1. barium scandium copper selenide BaScCuSe3 in Cmcm, orthorhombic, uniaxially strained by -3% along [100]: DFT (PBEsol) hole mass (harmonic mean over directions) 0.368 m_e, energy relative to the unstrained cell 6.612 meV/atom, uniaxial stress, positive in tension -3.009 GPa